Computed values

Within G0W0 from r²SCAN, ZnBe<sub>6</sub>Cu<sub>6</sub> (I4/mmm, tetragonal) (start: r²SCAN) is found to have an excited-electron lifetime at 2 eV from one-shot GW of 13.7 fs, an electron IMFP at 2 eV (G0W0) of 15.9 nm, an inelastic lifetime τ of 2 eV holes in the G0W0 approximation of 11.8 fs, an inelastic mean free path (IMFP) of 2 eV holes from G₀W₀ of 6.2 nm and an electron IMFP at 5 eV (G0W0) of 3.2 nm.
Cs2RbGaOS2 (P21/c) was studied in DFT-r2SCAN, where its mean atomic volume equals 30 Å³/atom.
GaLa<sub>3</sub>O<sub>6</sub> (Cmc2<sub>1</sub>, orthorhombic) was studied in DFT-r2SCAN, where its phonon thermal conductivity κ<sub>ph</sub> in the direction where it is highest, from the Boltzmann equation with r2SCAN at 300 K equals 4.19 W/mK.
GaZn (I4<sub>1</sub>md, tetragonal) was studied in r²SCAN, from the optical spectrum, where its ω<sub>p</sub>,intra equals 8.63 eV.